rev-vdW-DF2 gives H2O2 adsorbed on Ir(111) precovered with hexafluoroacetylacetonate at 1.9 per nm² (1.61 nm² cell, hfac: hexafluoroacetylacetonate) (remark: an adsorbed state may be short-lived) a shortest bond from adsorbate O to surface Ir of 2.17 Å, a longest O-H bond length within the adsorbate of 1.01 Å and a O-O bond length within the adsorbate of 1.48 Å.